At the HSE06 hybrid DFT level, hexagonal NiPPd (No. 189) shows a calculated band gap of 0.00 eV.

At the HSE06 hybrid DFT level, cubic MgSiZn (No. 216) shows a calculated band gap of 0.00 eV.

According to HSE06 hybrid DFT, rhombohedral GeSi2Sn (No. 160) (P = 4 GPa) has a calculated band gap of 0.38 eV.

At the DFT (PBEsol) level, W2MoCr (Fm-3m) (on the lattice of V2MoCr) shows a calculated band gap of 0.00 eV.

According to MS2, trigonal As2Be2Mg (No. 164) has a calculated band gap of 0.68 eV.

According to HISS, hexagonal nickel monoboride (No. 194) has a calculated band gap of 0.00 eV. Measurements on NiB (Cmcm) find a band gap of 0 eV (metallic, no gap).

According to HSE06 hybrid DFT, rhombohedral InO6V3 (No. 146) (remark: doubtful) has a calculated band gap of 1.90 eV.

According to SOGGA, cubic Co4NbRh (No. 216) has a calculated band gap of 0.00 eV.

At the HSE06 hybrid DFT level, monoclinic AlGaIn2S4 (No. 8) shows a calculated band gap of 1.56 eV.

At the HSE12s level, Hf5Zr3S4 (Cm) shows a calculated band gap of 0.00 eV.

At the HSE06 hybrid DFT level, CuAu-ordered AlGaN2 (P = 2.5 GPa) shows a calculated band gap of 4.28 eV.

According to HSE06 hybrid DFT, In2BP3 (I-4m2) has a calculated band gap of 0.94 eV.